Q: What does rVV10 give for BAl3N3Sb (P3m1)?
A: The lowest optical phonon at the zone centre (negative if imaginary) is 43.90 cm⁻¹.

Task: estimate the SevenNet-l3i5 (machine-learned potential) result for Ag2Au2SnPbO4 (C2).
Answer: lowest optical phonon at the zone centre (negative if imaginary) 34.21 cm⁻¹

Q: What does LDA give for CuAg (Fd-3m)?
A: The lowest optical phonon at the zone centre (negative if imaginary) is 68.09 cm⁻¹.

Q: What does vdW-DF give for TaCu (P-6m2)?
A: The lowest optical phonon at the zone centre (negative if imaginary) is 95.99 cm⁻¹.